Computed values

Crystal & Symmetry & System & Functional & Remark & Result \\
\hline
orthorhombic titanium disilicide & Fddd & randomly distributed Ag_Ti substitutional defects, 2.9 per 100 lattice sites, or 9% of the Ti sites & LDA on PBEsol geometries & - & density of states at the Fermi level 0.34 states/(eV atom) \\
amorphous As2Se3 & - & one H2O molecule, at one cell's bottleneck, centred 1.99 Å from the nearest atom of the undisturbed glass, closest contact H to Se 2.32 Å & r²SCAN+rVV10 & not checked against measurements; a learned potential made the glass; one of the path's saddles is unconfirmed, so the barrier may be too low; a lower path may be missing & barrier to permeation (highest point of the easiest path through the glass, relative to the free gas) 0.31 eV; barrier to diffusion (highest point of the easiest path through the glass, relative to the lowest site) 0.84 eV; zero-point correction to the barrier to permeation 0.06 eV \\
vacancy-compensated Ca-doped ZrO₂ in the antipolar Pbca structure, 6.25% Ca on cation sites, 3.12% V_O on O sites & - & clamped to the polar phase's (001) plane at 0% biaxial strain, in its own lowest orientation, one quasi-random Zr30Ca2O62 cell & r²SCAN & not checked against measurements & shortest edge of the pseudocubic cell 5.101 Å; middle edge of the pseudocubic cell 5.135 Å; longest edge of the pseudocubic cell 5.239 Å \\
amorphous ternary oxide containing gallium and zinc in a mole ratio of 1 to 5 & - & Ga atom (neighbours O at 1.81, 1.83 and 1.86 Å; H at 1.64 Å; nearest metal Zn at 2.88 Å; 1.64 Å from the defect) at an O vacancy holding two H (charge +2; as one H on metal and a hydroxyl; the missing O was bonded to 1 Ga and 3 Zn; nearest metals Ga at 1.7 Å, Zn at 2.1 Å, Zn at 2.1 Å, Zn at 2.3 Å and Zn at 3.4 Å) & LAK ΔSCF on r²SCAN geometries & not checked against measurements; a learned potential made the glass; without the cell's charged background, about 0.2 eV higher per unit of positive charge & core-level Ga 2p binding-energy shift (relative to its element's mean in the defect-free film) 0.14 eV \\